Calculated properties

the reaction Ir(acac)3* → Ir(CH3C(O)CC(CH3)O)(acac)2* + H* on Ir(211) precovered with 5.5 CH3 per nm² (1.82 nm² cell, acac: acetylacetonate) was studied in harmonic transition-state theory on rev-vdW-DF2 (remark: this method missed its lab check on clean surfaces' barriers; may be too fast, as any rise to the separated fragments isn't counted), where its log10 of the forward rate constant in s⁻¹ (200 °C) equals 5.1, its log10 of the forward rate constant in s⁻¹ (300 °C) equals 6.5 and its log10 of the forward rate constant in s⁻¹ (400 °C) equals 7.5. Within rev-vdW-DF2, the band of the O-H stretch of OH bonded to Al (one mode per cell) at the reacting site after the step O-AlMe(OiPr)* + H2O → O-Al(OH)(OiPr)* + CH4 (earlier: AlMe2(OiPr) monomer binds at O-H and loses Me as CH4) on amorphous InGaZnO4 with 6.9 OH per nm² (1.2 nm² cell) (remark: such values missed their lab check in r2SCAN+rVV10; one small patch, and a learned potential made the glass; the product may have lower forms) is found to have a harmonic wavenumber of 3779 cm-1.